First-principles data

Q: What does derived from G₀W₀@HSE06 give for RbNaO [Cmcm]?
A: The band gap increase from HSE06 to G0W0 is 1.19 eV.

Task: estimate the derived from G₀W₀@HSE06 result for Ba4F8H2Se2 [P-1, No. 2].
Answer: band gap increase from HSE06 to G0W0 1.48 eV

Task: estimate the derived from G₀W₀@HSE06 result for Cl6K3N [C2/m, No. 12] (start: HSE06).
Answer: band gap increase from HSE06 to G0W0 2.05 eV

Q: What does derived from G₀W₀@HSE06 give for Ba2C2S [P4/nmm, No. 129] (start: HSE06)?
A: The band gap increase from HSE06 to G0W0 is 1.12 eV.

Q: What does derived from G₀W₀@HSE06 give for Sr4N2IBr [R-3m]?
A: The band gap increase from HSE06 to G0W0 is 0.54 eV.

Task: estimate the derived from G₀W₀@HSE06 result for BiF5 [I4/m, No. 87].
Answer: band gap increase from HSE06 to G0W0 2.29 eV

Q: What does derived from G₀W₀@HSE06 give for CaC2-type BaO2?
A: The band gap increase from HSE06 to G0W0 is 1.40 eV.

Q: What does derived from G₀W₀@HSE06 give for BiClF8 [Cmcm, No. 63]?
A: The band gap increase from HSE06 to G0W0 is 2.93 eV.

Task: estimate the derived from G₀W₀@HSE06 result for Rb2OsO2Br4 [I4/mmm].
Answer: band gap increase from HSE06 to G0W0 1.39 eV

Task: estimate the derived from G₀W₀@HSE06 result for rock-salt BaS [Fm-3m] (start: HSE06).
Answer: band gap increase from HSE06 to G0W0 0.97 eV

Task: estimate the derived from G₀W₀@HSE06 result for K4O5Te [I4, No. 79] (start: HSE06).
Answer: band gap increase from HSE06 to G0W0 1.56 eV

Q: What does derived from G₀W₀@HSE06 give for cubic perovskite CsH3Mg (start: HSE06)?
A: The band gap increase from HSE06 to G0W0 is 1.48 eV.

Q: What does derived from G₀W₀@HSE06 give for BrLaO4W [P-1, No. 2] (start: HSE06)?
A: The band gap increase from HSE06 to G0W0 is 1.55 eV.

Task: estimate the derived from G₀W₀@HSE06 result for K3SeS2 [P31m] (start: HSE06).
Answer: band gap increase from HSE06 to G0W0 1.64 eV

Task: estimate the derived from G₀W₀@HSE06 result for Ta4O7Cl5 [Cmmm] (start: HSE06).
Answer: band gap increase from HSE06 to G0W0 1.22 eV

Task: estimate the derived from G₀W₀@HSE06 result for KH2I2 [P-4m2] (start: HSE06).
Answer: band gap increase from HSE06 to G0W0 0.90 eV